Simulation summary

| Formula | Symmetry | System | Theory | Remark | Result |
|---|---|---|---|---|---|
| hydroxylated α-cristobalite SiO₂(101) (single silanols, 4.9 OH/nm²) | - | band of the Si-O stretch of O bonded to Mo and Si (mixed with the Mo-O stretch of O bonded to Mo and Si; one mode per cell) at the reacting site before the step O-MoOCl3* + H2S → O-MoOCl2(SH)* + HCl (earlier: MoOCl4 binds at O-H and loses Cl as HCl), cell covering 1.6 square nanometres | rev-vdW-DF2 | not checked against measurements | infrared intensity (per cell, field normal to the surface) 400 km/mol |
| diamond-cubic Ge | Fd-3m | B on Ge's site next to a vacancy of Ge, net spin 0 μB at charge -1 and 1 μB at charge -2 | DD-r2SCAN | the spin is unsure; the pair isn't bound at some charges; depends on the cell's size; such values missed their lab check | vertical emission energy if radiative (electron capture at charge -1) 0.30 eV; vertical photoionization energy (electron release from charge -2) 0.37 eV; vertical emission energy if radiative (hole capture at charge -2) 0.34 eV; vertical photoionization energy (hole release from charge -1) 0.41 eV |
| Hf1 O4 Zr1 | No. 7 | Ge at the Hf position (GeHf), N↑ − N↓ equivalent to 0 μB at q = 0 and 1 μB at q = -1 | r2SCAN | one charge is never the lowest (negative U); one vibration describes it poorly; the host also self-traps holes; such barriers missed their lab check, and real ones can be far lower | classical capture barrier from the configuration-coordinate curves (hole capture at charge -1) 1.29 eV |
| transition state of the gas-phase insertion MoCp2Cl2 + SiCl2 → Mo(SiCl3)Cp2Cl | - | via the spin-singlet route | ωB97X-D3(BJ) | spin-contaminated | magnitude of the imaginary frequency 395 cm-1; total Hirshfeld charge on the first reactant's atoms 0.33 e; magnitude of the net spin population on the first reactant's atoms 0.24 |